Computed values

transition-state theory on rev-vdW-DF2//r²SCAN+rVV10 (no better than guessing on published processes) gives the initial uptake of tetrakis(dimethylamido)titanium after the inhibitor (dimethylamino)trimethylsilane (100 Pa; a layer with a one-molecule gap in each cell wherever it stays) on pristine Ru(0001) compared to a-TiO$_{2}$ with a surface OH density of 4.1 per nm² (precursor at 10 Pa) (remark: this method missed its lab check on sticking probabilities; first steps on ideal surfaces, not a film's selectivity; one patch of a glass that a learned potential made; this approach missed its lab check on selectivity; uptake on Ru(0001) may be too high; uptake on TiO2 may be too high) a lg of the substrate-to-substrate uptake rate ratio, Ru(0001) divided by TiO$_{2}$, T = 150 °C of 0.2, a lg of the substrate-to-substrate uptake rate ratio, Ru(0001) divided by TiO$_{2}$, T = 250 °C of 1.5 and a lg of the substrate-to-substrate uptake rate ratio, Ru(0001) divided by TiO$_{2}$, T = 350 °C of 2.6.